| formula | symmetry | theory | formation energy per atom [eV/atom] |
|---|---|---|---|
| Rb4IrO4 | C2/m | MACE-MPA-0 (machine-learned potential) | -1.3 |
| ScZnNiIn | F-43m | optPBE-vdW | -0.4 |